DFT results

The etch step (*Si)Ge(OH)3 + HCl(g) → *SiH + GeCl(OH)3(g) (HCl breaking the last Ge-Si back bond) on Si(111), with one H on each top Si atom (1.15 nm² cell) was studied in HSE06-D3(BJ)//r²SCAN+rVV10 (remark: its k-points omit Γ, so the gap may be too wide), where its slab LUMO energy vs. vacuum after reaction, with any gas-phase product removed equals -3.42 eV.